Computed values

Q: What does a learned potential, harmonic, on a structure that the potential relaxed and DFT didn't give for Zr5Ge3Te (C2/c)?
A: The frequency of the softest zone-centre optic mode with a machine-learning interatomic potential (negative when imaginary) is 58 cm⁻¹, the MLIP highest zone-center phonon frequency without the non-analytical correction is 284 cm⁻¹, the lowest cell-doubling zone-boundary phonon frequency (MLIP, imaginary modes shown as negative) is 31 cm⁻¹, the imaginary soft-mode frequency from an ML potential (most negative value, 0 if none) is 0 cm⁻¹, the MLIP maximum phonon frequency is 284 cm⁻¹ and the average vibrational frequency calculated with a machine-learned force field is 172 cm⁻¹.